Calculated properties

- CdPb (space group P-6m2), (11-20) surface plane, 5.1 Å film: WC (remark: doubtful) N(E) within ~0.2 eV of EF 0.514 states/eV per atom
- Pr (space group Fm-3m), (111) surface plane, 5.2 Å film: DFT-PBEsol N(E) within ~0.2 eV of EF 6.800 states/eV per atom, spin polarization near EF 79.07 %, largest atomic spin magnetic moment 2.057 μB